pseudomorphic Co on Ag(111), 2 monolayers / r2SCAN+rVV10 / work function: 4.19 eV / shortest distance from the first layer to substrate Ag: 2.74 Å / Bader charge per atom of the first layer: 0.10 e / magnitude of the top layer's Hirshfeld spin moment per atom: 2.12 μB / top layer's d-band centre relative to the Fermi level: -2.05 eV
adsorbed CHC on the (0001) surface of ruthenium, 1.02 nm² cell / rev-vdW-DF2 / work function (7.9 per nm²): 3.83 eV / mean Bader charge per adsorbate (7.9 per nm²): -0.58 e
copper in Fm-3m, #225, suspended (110)-oriented film, 0.76 nm in thickness,, 6 atomic layers, with 5.5 F atoms/nm² adsorbed in an ordered layer on the top face / PBEsol on rescaled r2SCAN geometries (remark: this method missed its lab check on elements' work functions) / work function (mean of the top and bottom faces): 5.29 eV
pseudomorphic Ir film on the bare Ti-terminated TiN(111) surface, 3 monolayers / r2SCAN+rVV10 (remark: the slab's magnetism may be an artefact) / work function: 5.38 eV / shortest distance from the first layer to substrate Ti: 2.67 Å / Bader charge per atom of the first layer: -0.72 e / magnitude of the top layer's Hirshfeld spin moment per atom: 0.79 μB / top layer's d-band centre relative to the Fermi level: -1.96 eV